DFT results

Crystal & Symmetry & Method & Result & experiment \\
\hline
NaAgHgBr$_{4}$ & Imma & r²SCAN+rVV10 shifted to the HSE06 gap & refractive index n along [100] at λ = 589 nm 2.17; n$_{b}$(589 nm) 2.32; c-axis refractive index at 589 nm 2.23 & - \\
K$_{2}$OsF$_{6}$ & P$\bar{3}$m1 & r²SCAN shifted to the HSE06 gap & n(E ⊥ c) at 589 nm 1.60; c-axis refractive index at 589 nm 1.55 & - \\
Cs3Pr2HoSe6 & C2/m & r²SCAN+rVV10 shifted to the HSE06 gap & index of refraction at 589 nm for light polarized perpendicular to the ab-plane 2.36; n$_{b}$(589 nm) 2.48; refractive index n along [100] at λ = 589 nm 2.48 & - \\
Y$_{2}$GeBr$_{2}$ & R$\bar{3}$m & r²SCAN+rVV10 shifted to the HSE06 gap & n(E ⊥ c) at 589 nm 2.40; c-axis refractive index at 589 nm 3.17 & - \\
C$_{9}$H$_{19}$BN$_{4}$O$_{5}$ & Cc & r²SCAN+rVV10 shifted to the HSE06 gap & refractive index at 589 nm nearly normal to the bc plane 1.60; n$_{b}$(589 nm) 1.61; n (λ = 589 nm, E at 5° to c) 1.66 & - \\
Na4ThSe4 & C2/m & r²SCAN+rVV10 shifted to the HSE06 gap & n (λ = 589 nm, E at 25° to c) 2.19; n$_{b}$(589 nm) 2.29; real part of the refractive index at 589 nm with the electric field 58° off the a axis 2.30 & - \\
Tl3CrS3 & P21/m & r²SCAN+rVV10 shifted to the HSE06 gap & n$_{b}$(589 nm) 3.88; n (λ = 589 nm, E at 21° to c) 4.11; real part of the refractive index at 589 nm with the electric field 22° off the a axis 4.18 & - \\
LiRu$_{3}$O$_{8}$ & P2$_{1}$/c & r²SCAN shifted to the HSE06 gap & n$_{b}$(589 nm) 4.89; real part of the refractive index at 589 nm with the electric field 37° off the a axis 4.64; n (λ = 589 nm, E at 31° to c) 5.32 & - \\
Cu$_{3}$AuF$_{8}$ & P$\bar{1}$ & r²SCAN shifted to the HSE06 gap & real part of the refractive index at 589 nm with the electric field 45° off the a axis 1.63; n (λ = 589 nm, E at 41° to c) 1.86; n$_{b}$(589 nm) 1.95 & - \\
Sr$_{3}$MgOs$_{2}$O$_{9}$ & P$\bar{3}$m1 & r²SCAN shifted to the HSE06 gap & n(E ⊥ c) at 589 nm 2.75; c-axis refractive index at 589 nm 2.85 & - \\
La$_{2}$MnSnO$_{6}$ & R$\bar{3}$ & r²SCAN+U shifted to the HSE06 gap & n(E ⊥ c) at 589 nm 2.14; c-axis refractive index at 589 nm 2.06 & - \\
Rb3Ac3PuS8 & R-3m & r²SCAN+rVV10 shifted to the HSE06 gap & n(E ⊥ c) at 589 nm 2.28; c-axis refractive index at 589 nm 2.02 & - \\
C9H20Cl2N2O5Pt & P-1 & r²SCAN+rVV10 shifted to the HSE06 gap & n (λ = 589 nm, E at 44° to c) 1.71; n (λ = 589 nm, E at 52° to c) 1.76; principal refractive index at 589 nm (33° from b) 1.77 & - \\
CoFeAlO$_{4}$ & P4$_{1}$ & r²SCAN+U shifted to the HSE06 gap & n(E ⊥ c) at 589 nm 2.17; c-axis refractive index at 589 nm 2.16 & - \\
CsLuP$_{2}$S$_{6}$ & P$\bar{1}$ & r²SCAN+rVV10 shifted to the HSE06 gap & principal refractive index at 589 nm (21° from b) 2.17; real part of the refractive index at 589 nm with the electric field 21° off the a axis 2.22; n (λ = 589 nm, E at 28° to c) 2.40 & - \\
CuMnVO$_{4}$ & Cmcm & r²SCAN+U shifted to the HSE06 gap & refractive index n along [100] at λ = 589 nm 2.38; n$_{b}$(589 nm) 2.52; c-axis refractive index at 589 nm 3.06 & - \\
Tl$_{2}$AgFeF$_{6}$ & R$\bar{3}$ & r²SCAN+U shifted to the HSE06 gap & n(E ⊥ c) at 589 nm 1.84; c-axis refractive index at 589 nm 1.86 & - \\
Bi$_{3}$O$_{3}$(AsO$_{4}$) & R3m & r²SCAN shifted to the HSE06 gap + spin-orbit coupling & n(E ⊥ c) at 589 nm 2.31; c-axis refractive index at 589 nm 2.42 & - \\
LiLaBe$_{2}$H$_{8}$ & P$\bar{3}$ & r²SCAN shifted to the HSE06 gap & n(E ⊥ c) at 589 nm 2.02; c-axis refractive index at 589 nm 2.01 & - \\
MnP$_{3}$O$_{9}$ & P2$_{1}$2$_{1}$2$_{1}$ & r²SCAN+U shifted to the HSE06 gap & refractive index n along [100] at λ = 589 nm 1.73; n$_{b}$(589 nm) 1.74; c-axis refractive index at 589 nm 1.64 & - \\
Ca$_{2}$Pb$_{3}$(AsO$_{4}$)$_{3}$Cl & P6$_{3}$/m & r²SCAN shifted to the HSE06 gap & n(E ⊥ c) at 589 nm 2.00; c-axis refractive index at 589 nm 2.02 & refractive index 2.03 (hedyphane, single crystal, at 589 nm, in the basal plane, natural Sr-bearing sample), refractive index 2.01 (hedyphane, single crystal, at 589 nm, along c, natural Sr-bearing sample) \\
CsAgPb$_{2}$Cl$_{6}$ & P1 & r²SCAN+rVV10 shifted to the HSE06 gap & principal refractive index at 589 nm (31° from b) 2.00; real part of the refractive index at 589 nm with the electric field 22° off the a axis 2.04; n (λ = 589 nm, E at 37° to c) 2.06 & - \\
YGaS$_{3}$ & Ama2 & r²SCAN+rVV10 shifted to the HSE06 gap & refractive index n along [100] at λ = 589 nm 2.42; n$_{b}$(589 nm) 2.31; c-axis refractive index at 589 nm 2.44 & - \\
SrInAlF$_{6}$ & P312 & r²SCAN shifted to the HSE06 gap & n(E ⊥ c) at 589 nm 1.58; c-axis refractive index at 589 nm 1.55 & - \\
RbTcF5 & C2/c & r²SCAN shifted to the HSE06 gap & c-axis refractive index at 589 nm 1.54; refractive index n along [100] at λ = 589 nm 1.57; n$_{b}$(589 nm) 1.57 & - \\
BiMnSe2Br & C2/m & r²SCAN+rVV10 shifted to the HSE06 gap & n (λ = 589 nm, E at 26° to c) 3.12; real part of the refractive index at 589 nm with the electric field 40° off the a axis 3.63; principal refractive index at 589 nm (32° from b) 3.68 & - \\
C4H5N3I2 & P-1 & r²SCAN+rVV10 shifted to the HSE06 gap & refractive index at 589 nm for light polarized nearly perpendicular to the ab plane 1.66; principal refractive index at 589 nm (53° from b) 1.95; real part of the refractive index at 589 nm with the electric field 31° off the a axis 2.02 & - \\
Mg$_{3}$SnTe$_{4}$ & P2/c & r²SCAN+rVV10 shifted to the HSE06 gap & c-axis refractive index at 589 nm 4.42; n$_{b}$(589 nm) 5.03; refractive index along a* (λ = 589 nm) 5.25 & - \\
Ba$_{2}$PmPaS$_{6}$ & P2$_{1}$/c & r²SCAN+rVV10 shifted to the HSE06 gap & refractive index along a* (λ = 589 nm) 2.52; c-axis refractive index at 589 nm 2.53; n$_{b}$(589 nm) 2.54 & - \\
NaNi$_{3}$O$_{6}$ & C2/m & r²SCAN+U shifted to the HSE06 gap & refractive index at 589 nm for light polarized nearly perpendicular to the ab plane 2.17; n$_{b}$(589 nm) 2.88; real part of the refractive index at 589 nm with the electric field 5° off the a axis 2.88 & - \\
Sr$_{2}$VCl$_{6}$ & P2$_{1}$/c & r²SCAN+U+rVV10 shifted to the HSE06 gap & real part of the refractive index at 589 nm with the electric field 25° off the a axis 1.79; n (λ = 589 nm, E at 59° to c) 1.80; n$_{b}$(589 nm) 1.80 & - \\
RbMn$_{3}$FeO$_{8}$ & Cm & r²SCAN+U shifted to the HSE06 gap & refractive index at 589 nm nearly normal to the bc plane 2.50; n (λ = 589 nm, E at 8° to c) 2.57; n$_{b}$(589 nm) 2.69 & - \\